Computed values

compound  space group  system  theory  result  expt.
cubic TaPaRb2O6  Fm-3m  -  r2SCAN+U  modulus of rigidity (G) 90.4 GPa; Young modulus 230 GPa  -
Fe2Se3S  Pm  -  r2SCAN+rVV10  theoretical density 6.78 g/cc; ΔE vs. competing phases 22 meV atom⁻¹; E_coh 3.88 eV per atom  -
rhombohedral B3PO3  R3  -  HSE06  computed lowest direct bandgap 4.05 eV  -
hexagonal TaPb3S2  P-6m2  -  r2SCAN+rVV10  net spin moment 0.00 μ_B/atom  -
Cs3AgCl4  P-4m2  -  r2SCAN+rVV10  formation energy from the elements -1.91 eV per atom  -
hexagonal AuCs6SbTe  P-6  -  HSE06  computed lowest direct bandgap 1.03 eV  -
tetragonal ThLi2TeO6  P4_2/m  -  HSE06  computed lowest direct bandgap 5.17 eV  -
orthorhombic PdFeRbF6  Pnma  -  r2SCAN+U  net spin moment 0.33 μ_B/atom  -
Rb2TeBr2F4  I4/mmm  -  r2SCAN+rVV10  formation energy from the elements -2.14 eV per atom  -
Ba2IrH5  P4/nmm  gap: HSE06, wavelength: 589, thickness: 500  r2SCAN with independent particles and HSE06's gap  ion-clamped dielectric constant within the independent-particle approximation (IPA) 7.63  -
monoclinic MnF2  P2_1/c  -  r2SCAN+U  formation energy from the elements -2.94 eV per atom  MnF2 (P42/mnm): formation enthalpy = -803 kJ/mol (298 K)
monoclinic CaSrSi2N4  Pc  -  HSE06  computed bandgap energy 4.81 eV  -
trigonal NbMnBr6  P312  -  r2SCAN+U+rVV10  theoretical density 4.47 g/cc; ΔE vs. competing phases 38 meV atom⁻¹  -
orthorhombic Ag2SO4  Fddd  -  r2SCAN+D4  computed lowest direct bandgap 1.96 eV  -
cubic TiLi3NaO4  P-43m  -  r2SCANh  net spin moment 0.00 μ_B/atom  -
monoclinic OsNa2SbO6  P2_1/c  -  r²SCAN  theoretical density 6.82 g/cc; ΔE vs. competing phases 39 meV atom⁻¹; E_coh 4.56 eV per atom  -